Calculated properties

| Compound | Symmetry | System | Method | Remark | Quadrupole coupling eQVzz/h of ⁴⁵Sc [MHz] |
|---|---|---|---|---|---|
| wurtzite AlN | P63mc | Sc on Al's site next to Ti on Al's site, charge -1, spin 1, about Cs symmetry, nucleus: Sc with 4 N at 2.05 to 2.09 Å, part of the defect, 2.85 Å from the atom with the most spin | r2SCAN on HSE06 geometries | not checked against measurements | 8.21 |
| monoclinic hafnium oxide | - | scandium substituting for hafnium paired with tungsten substituting for hafnium, charge +2, spin 1/2, about C1 symmetry, nucleus: Sc with 7 O at 2.09 to 2.30 Å, part of the defect, 2.18 Å from the atom with the most spin | r2SCAN on HSE06 geometries | not checked against measurements; the sign means little, as η is near 1 | 9.49 |